## quartz-type gallium orthoarsenate, +3% biaxial (11$\bar{2}$0) strain at constant perpendicular cell length
GGA-PBE results
remark: doubtful
directionally averaged hole effective mass (harmonic mean): 3.528 mₑ

## monoclinic InSc$_2$N$_3$ (space group C2/m), ordered, space group C2/m, 44% unlike pairs
SevenNet-l3i5 (machine-learned potential) results
cell volume per atom: 12.1 A^3/atom

## RuIrSi4 (space group R-3m)
GGA-PBE results
formation enthalpy: -0.36 eV per atom

## rhombohedral PtNa$_2$O$_6$ (space group R$\bar{3}$), at 1.5 gigapascals
GGA-PBEsol results
remark: doubtful
electron band mass: 1.04 mₑ

## hexagonal Mg$_2$Li (space group P$\bar{6}$m2)
GGA-PBEsol results
D(E) averaged from about 0.2 eV below to about 0.2 eV above E$_F$: 0.442 states/eV per atom
total energy with respect to the P$\bar{3}$m1 structure: -7.96 meV/atom

## hexagonal V$_2$Ti$_3$Si$_3$ (space group P6$_3$/mcm)
r²SCAN results
a: 7.314 angstrom
lattice constant c: 4.925 angstrom
theoretical density: 4.800 g/cm^3
average distance from each atom to its closest neighbor: 2.529 angstrom
d$_{min}$(Ti–first shell): 2.551 angstrom
largest Ti–ligand distance in the first coordination shell: 3.118 angstrom

## fluorite-type purple gold, +1% [111] uniaxial strain
LDA results
minimum optical phonon frequency ω$_{min}$ at the Γ point (imaginary modes negative): 230.5 cm^-1

## As4Se3S3, sheet, +2% uniaxial strain along a shortest lattice vector
GGA-PBEsol results
remark: doubtful: it relaxed to a cell whose proportions differ from the given one's by over 8%
ionization potential: 5.42 eV